DFT-PBE run on CdTaO3 (Pm-3m), on the lattice of HgTaO3 finished: min. optical phonon freq. at Γ (imag. as negative) = 51.51 1/cm
GFN1-xTB (tight binding) run on S2 Ti1, two-dimensional (2D) nanosheet finished: min. optical phonon freq. at Γ (imag. as negative) = 196.7 1/cm
DFT-PBE run on Ba1 Bi1 Li1 (P-6m2, hexagonal) finished: min. optical phonon freq. at Γ (imag. as negative) = 63.11 1/cm
PBE+D3(BJ) run on Hf1 S5 Se1 Zr2 (P3m1, trigonal) finished: min. optical phonon freq. at Γ (imag. as negative) = 24.13 1/cm
SevenNet-l3i5 (machine-learned potential) run on Ag1 La1 O4 Ti1 (I4mm, tetragonal) finished: min. optical phonon freq. at Γ (imag. as negative) = 50.74 1/cm
MACE-MPA-0 (machine-learned potential) run on Ag3 Ni1 (P4/mmm, tetragonal), uniaxial [110] strain of -0.5% finished: min. optical phonon freq. at Γ (imag. as negative) = 77.61 1/cm
PET-OMAD-S (machine-learned potential) run on vacancy-ordered double perovskite Cs2TeCl6 finished: min. optical phonon freq. at Γ (imag. as negative) = 42.30 1/cm
LAK run on Li2 O1 (Fm-3m, cubic), +2% biaxial (111) strain at constant perpendicular cell length (remark: doubtful) finished: min. optical phonon freq. at Γ (imag. as negative) = 344.5 1/cm
PET-OMAD-S+D3(BJ) (machine-learned potential) run on ordered In0.5Ga0.5N (P3m1, trigonal) finished: min. optical phonon freq. at Γ (imag. as negative) = 99.94 1/cm
DFT-PBE run on Cu3 In2 Ni3 (R-3m, rhombohedral) finished: min. optical phonon freq. at Γ (imag. as negative) = 44.96 1/cm
DFT-PBE run on Ta1 W1 (Cmmm, orthorhombic), (100) in-plane biaxial strain of -3.6% finished: min. optical phonon freq. at Γ (imag. as negative) = 148.3 1/cm
DFT-PBE run on ordered Na0.5Li0.5ScTe2 (P4/mmm, tetragonal) finished: min. optical phonon freq. at Γ (imag. as negative) = 20.77 1/cm
PET-MAD-S 1.6 (machine-learned potential) run on ω-Zr (P6/mmm, hexagonal) finished: min. optical phonon freq. at Γ (imag. as negative) = 110.6 1/cm
DFT-PBEsol run on NiAl2 (I4/mmm) finished: min. optical phonon freq. at Γ (imag. as negative) = 202.9 1/cm
DFT-PBE run on wurtzite GaP, [11-20] axis strained by +2.4%, remaining dimensions unchanged finished: min. optical phonon freq. at Γ (imag. as negative) = 77.22 1/cm
MACE-MPA-0 (machine-learned potential) run on HfTa3Si4 (Pmm2) finished: min. optical phonon freq. at Γ (imag. as negative) = -68.64 1/cm